DFT results

Within transition-state theory on HSE06-D3(BJ)//r²SCAN+rVV10, the etch step (*O)SiF3 + HF(g) → *OH + SiF4(g) (HF breaking the last Si-O back bond, with a neighbouring group of the surface as the proton's relay; once the site has reacted with 1 HF) on α-quartz SiO$_{2}$(0001) with 9.7 OH per nm², all in geminal Si(OH)2 pairs (surface area of 1.44 nm² per cell) (remark: r2SCAN+rVV10 missed its lab check on barriers; a higher saddle may lie on the way) is found to have a log10 of the rate of crossing the barrier in s⁻¹ (from the gas at 1 Torr, per free site, 25 °C) of -9.0, a log10 of the rate of crossing the barrier in s⁻¹ (from the gas at 1 Torr, per free site, 250 °C) of -4.7, a log10 of the rate of crossing the barrier in s⁻¹ (from the gas at 1 Torr, per free site, 600 °C) of -2.3, a log10 of the rate constant of crossing the barrier in s⁻¹ (from the adsorbed state, 25 °C) of -7.5, a log10 of the rate constant of crossing the barrier in s⁻¹ (from the adsorbed state, 250 °C) of 0.6 and a log10 of the rate constant of crossing the barrier in s⁻¹ (from the adsorbed state, 600 °C) of 4.9.

The reaction Si2H6(g) + H* → SiH3* + SiH4(g) (exchange with a surface group; the molecule's Si atom gives one of its own H atoms to the leaving group, and takes the surface's) at a surface Si atom on H-terminated Si(001)-(2×1) under +3.0% biaxial strain (A = 2.51 nm² per surface cell) was studied in transition-state theory on ωB97M-V//r²SCAN+rVV10 (remark: not checked against measurements), where its log10 of the rate of crossing the barrier in s⁻¹ (from the gas at 1 Torr, per free site, 400 °C) equals -7.8, its log10 of the rate of crossing the barrier in s⁻¹ (from the gas at 1 Torr, per free site, 600 °C) equals -5.3, its log10 of the rate of crossing the barrier in s⁻¹ (from the gas at 1 Torr, per free site, 800 °C) equals -3.7, its log10 of the rate of crossing the barrier in s⁻¹ (from the gas at 1 Torr, per free site, 1000 °C) equals -2.6, its log10 of the rate constant of crossing the barrier in s⁻¹ (from the adsorbed state, 400 °C) equals -0.9 and its log10 of the rate constant of crossing the barrier in s⁻¹ (from the adsorbed state, 600 °C) equals 2.3.

The etch step (*GeCl)(*Si)2SiCl + HCl(g) → (*Si)2SiCl2 + *GeHCl (HCl breaking the Si-Ge dimer bond) on (2×1)-reconstructed Si$_{0.5}$Ge$_{0.5}$(100) surface with each dimer atom terminated by one chlorine atom (Si site, nearest neighbors before the step: Cl 2.05 Å, Si 2.34 Å, Si 2.36 Å, Ge 2.47 Å, bond broken: 2.47 Å, cell area: 1.22 nm²) was studied in transition-state theory on RPBE//r²SCAN+rVV10 (remark: r2SCAN+rVV10 missed its lab check on barriers; one random arrangement of the alloy), where its log10 of the rate of crossing the barrier in s⁻¹ (from the gas at 1 Torr, per free site, 25 °C) equals -34.5, its log10 of the rate of crossing the barrier in s⁻¹ (from the gas at 1 Torr, per free site, 250 °C) equals -18.4 and its log10 of the rate of crossing the barrier in s⁻¹ (from the gas at 1 Torr, per free site, 600 °C) equals -9.7.

Within transition-state theory on r²SCAN+rVV10, the etch step SF6(g) → F (on 1 Pd) + F (on 3 Pd) + SF4 (on 1 Pd), where the SF4 is held only through its F, with no bond from its S to the surface (SF6 breaking its S-F bond) on clean Pd(111) slab (surface area of 1.05 nm² per cell) (remark: not checked against measurements; r2SCAN+rVV10's magnetism here may be an artefact) is found to have a log10 of the rate of crossing the barrier in s⁻¹ (from the gas at 1 Torr, per free site, 25 °C) of -2.3, a log10 of the rate of crossing the barrier in s⁻¹ (from the gas at 1 Torr, per free site, 250 °C) of 0.7, a log10 of the rate of crossing the barrier in s⁻¹ (from the gas at 1 Torr, per free site, 600 °C) of 2.6, a log10 of the rate constant of crossing the barrier in s⁻¹ (from the adsorbed state, 25 °C) of 3.0, a log10 of the rate constant of crossing the barrier in s⁻¹ (from the adsorbed state, 250 °C) of 7.9 and a log10 of the rate constant of crossing the barrier in s⁻¹ (from the adsorbed state, 600 °C) of 10.6.

Within transition-state theory on RPBE//r²SCAN+rVV10, the reaction CH3(g) + H* → CH4(g) (abstraction by a radical) at a surface Si atom on H-covered 3C-SiC(001)-2×1 (A = 1.52 nm² per surface cell) (remark: r2SCAN+rVV10 missed its lab check on barriers) is found to have a log10 of the rate of crossing the barrier in s⁻¹ (from the gas at 1 Torr, per free site, 1100 °C) of 3.2, a log10 of the rate of crossing the barrier in s⁻¹ (from the gas at 1 Torr, per free site, 1350 °C) of 3.5 and a log10 of the rate of crossing the barrier in s⁻¹ (from the gas at 1 Torr, per free site, 1600 °C) of 3.7.

Within transition-state theory on ωB97M-V//r²SCAN+rVV10 with a CCSD(T) cluster correction, the reaction GeH4(g) + Cl* → H* + GeH3Cl(g) (exchange with a surface group; the two bonds swap partners) at a surface Ge atom on Cl-covered Ge(001)-2×1 (2.56 nm² cell) (remark: not checked against measurements) is found to have a log10 of the rate of crossing the barrier in s⁻¹ (from the gas at 1 Torr, per free site, 300 °C) of -8.1, a log10 of the rate of crossing the barrier in s⁻¹ (from the gas at 1 Torr, per free site, 400 °C) of -6.5 and a log10 of the rate of crossing the barrier in s⁻¹ (from the gas at 1 Torr, per free site, 500 °C) of -5.2.